When Al₁₀MoNi (P312, #149) (biaxial ε∥ = -1.5%, (0001) plane) is calculated with AM05, the density of states within about 0.4 eV of the Fermi energy is 0.484 states/eV per atom, the energy relative to the unstrained structure is 4.512 meV/atom and the average in-plane stress (σxx + σyy)/2 (tensile > 0) is -3.448 GPa.

We ran GGA-PBE on CdFeSeTe (Pmmm) (on the lattice of CdFeSTe) and found that its density of states within about 0.4 eV of the Fermi energy is 0.918 states/eV per atom and its max. atomic spin moment ms is 2.951 Bohr magnetons.

We ran LDA on V₃Ti₄N₇ (C2/m, #12) (+2% axial strain in the [100] direction) and found that its density of states within about 0.4 eV of the Fermi energy is 0.508 states/eV per atom, its energy relative to the unstrained structure is 4.778 meV/atom and its uniaxial stress (tension positive) is 8.214 GPa.

When Al₂NiRu (P4mm, #99) is calculated with GGA-PBEsol, the density of states within about 0.4 eV of the Fermi energy is 0.455 states/eV per atom.